{"formula": "CsRbSnBr2Cl4", "sg": "I-4m2", "xc": "rev-vdW-DF2", "remark": "doubtful: it includes the strain energy of another functional's geometry", "formation energy referenced to the F-43m phases of CsRbSnBr6 and CsRbSnCl6 [meV/atom]": 4.015}